Simulation summary

Q: What does PET-OMat-S (machine-learned potential) give for Zr3Pd (Pm-3n, no. 223)?
A: The Voigt–Reuss–Hill shear modulus is 15.28 GPa, the VRH-averaged elastic modulus E is 43.70 GPa, the C11 is 178.6 GPa, the C12 is 66.54 GPa, the C44 is 3.71 GPa and the polycrystalline Poisson's ratio ν (Hill average) is 0.430.

Task: estimate the GGA-PBEsol result for Li3BrICl (Cc, no. 9) (+1.5% biaxial strain in the (100) plane).
Answer: strain energy 1.219 meV per atom and average in-plane normal stress (+ tensile, − compressive) 0.511 GPa

Task: estimate the BEEF-vdW result for Al3BP3Sb (Pmm2, no. 25).
Answer: enthalpy of formation -0.22 eV atom⁻¹

Task: estimate the rVV10 result for SnSe (Fmm2) (at 3 GPa).
Answer: cell length a 5.981 Å, cell length b 12.36 Å, c 5.981 Å, crystal density 5.938 g/cm3, mean NN distance 2.774 Å and shortest center-to-vertex distance in the Se coordination polyhedron 2.774 Å
Experiment gives SnSe (orthorhombic, Pnma) at ambient pressure a density of 6.179 g/cm³ (300 K).

Task: estimate the r2SCAN meta-GGA result for Pt6SiGe3 (C2/m).
Answer: lowest zone-center optical phonon frequency (negative if imaginary) 44.53 cm⁻¹

Task: estimate the rMGGAC result for KNaPH (P3m1, no. 156).
Answer: harmonic mean of the directional hole effective masses 1.149 m_e

Task: estimate the HSE06 hybrid DFT result for Sr3SiCl2 (Immm).
Answer: theoretical band gap Eg 0.62 eV

Q: What does HISS give for W2TiMoTe8 (P-6m2, no. 187) (remark: doubtful)?
A: The theoretical band gap Eg is 0.24 eV.